Simulation summary

r2SCAN predicts that Sc₂Cu₄Zn₃ [C2/m, #12] has a colour parameter L* of 78, an a* (CIELAB colour) of 4, a b* value of 15 and a C*ab of 16. r2SCAN predicts that Cu6AlGe [Pmm2] has a colour parameter L* of 75, an a* (CIELAB colour) of 12, a b* value of -10 and a C*ab of 15. r2SCAN gives Pd₆Cu₂In [C2/m, #12] a colour parameter L* of 84, an a* (CIELAB colour) of 0.00, a b* value of 4 and a C*ab of 4. r2SCAN gives LaHfIr₂Zn [I4̄m2, #119] a colour parameter L* of 77, an a* (CIELAB colour) of 0.00, a b* value of 2 and a C*ab of 2.